DFT results

rev-vdW-DF2 gives the reaction IrCl* → Ir* + Cl* on Ir(111) precovered with 7.8 CO per nm² (1.03 nm² cell) (remark: the layer rearranges into a higher form than its reference, and a lower one may exist) a breaking Ir-Cl bond distance at the TS of 3.16 angstrom, a magnitude of the imaginary vibrational wavenumber at the saddle point, slab kept rigid of 72 cm⁻¹, a net atomic Bader charges summed over the adsorbate in the transition state of -0.30 e and a ZPE difference between transition state and initial state of -0.01 eV.